MgCd2Zn2S5 (space group Cm) by PET-MAD-S 1.6 (machine-learned potential) => Hill shear modulus 22.77 GPa, E<sub>VRH</sub> 61.17 GPa, Poisson's ratio (Voigt–Reuss–Hill average) 0.343, longitudinal sound speed in the polycrystalline material 4.868 km s⁻¹, transverse elastic wave velocity in the polycrystal 2.381 km s⁻¹, elastic Debye temperature θ<sub>D</sub> 282.8 K